compound, symmetry, system, method, remark, result
Ag2HgGeSeS3, Cm, -, DFT-r2SCAN, -, elastic constant C11 89.7 GPa; elastic constant C12 33.5 GPa; elastic constant C13 50.6 GPa; elastic constant C22 70.7 GPa; elastic constant C23 43.0 GPa; elastic constant C33 67.8 GPa
Ag2AlCr2S6, C2/m, -, DFT-r2SCAN, without LO-TO splitting, highest Γ-point phonon frequency 414 1/cm
BaZn(SeO4)2, R-3, at 300 K, DFT-r2SCAN, -, frequency at 50% cumulative lattice thermal conductivity 50 1/cm; frequency at 90% cumulative lattice thermal conductivity 157 1/cm
Ag2InGaTe4 (silver indium gallium telluride), I-4, -, r2SCAN + spin-orbit coupling, "The undoped crystal's own electrons and holes change the coefficient by 10 μV/K or more up to 10¹⁸ per cm³ at 600 K and up to 10¹⁹ at 900 K, and the second set's often at heavier doping and lower temperature too. Those values hang on the gap, and on giving electrons and holes the same relaxation time. r2SCAN usually makes a gap too narrow. HSE06 gives these bands a gap of 0.93 eV", "S (undoped, τ ∝ 1/DOS, 300 K) -879 μV/K; S (undoped, τ ∝ 1/DOS, 600 K) -440 μV/K; S (undoped, τ ∝ 1/DOS, 900 K) -289 μV/K"
CaLuO(BO3), Pnma, at 600 K, DFT-r2SCAN, -, κ_lat 1.7 W/mK; isotopically pure lattice thermal conductivity 1.7 W/mK; lattice thermal conductivity at a grain size of 100 nm 1.4 W/mK; lattice thermal diffusivity 0.56 mm²/s; volumetric heat capacity at constant volume 2.96 MJ/(m³ K); heat-capacity-weighted phonon–phonon linewidth in per cent of frequency 7.2
PrB3O6, C2/c, -, DFT-r2SCAN, -, average second-order on-site IFC of Pr atoms 218 N/m; average second-order on-site IFC of B atoms 586 N/m; average second-order on-site IFC of O atoms 390 N/m
tin hexathiohypodiphosphate, R-3, -, r2SCAN + spin-orbit coupling, -, intrinsic Seebeck coefficient at 900 K -48 μV/K
WMo3Te4Se4, P3m1, -, r2SCAN and r2SCAN+rVV10, -, highest LO frequency of the IR-active modes 343 1/cm
CH2HgN5, P21/c, -, r2SCAN and r2SCAN+rVV10, -, static relative permittivity 6.3
kesterite-type Ag2ZnGeSe4, -, -, DFT-r2SCAN, -, average second-order on-site IFC of Ag atoms 46 N/m; average second-order on-site IFC of Zn atoms 92 N/m; average second-order on-site IFC of Ge atoms 197 N/m; average second-order on-site IFC of Se atoms 125 N/m
Ca2Pt3CuSi4 (calcium platinum copper silicide), P-4m2, -, PBEsol + spin-orbit coupling, -, resistivity temperature coefficient α at room temperature 0.36 % per K; volume resistivity at 77 K 5.5 micro-ohm cm; 8 nm wire resistivity at room temperature along the best of three axes 33 micro-ohm cm; current-weighted MFP at room temperature 5.0 nm; Drude lifetime τD at room temperature 7.7 fs; Wiedemann–Franz estimate of κe at room temperature 24 W/mK
AuAsO4, C2/c, -, DFT-r2SCAN, -, highest LO frequency of the IR-active modes 877 1/cm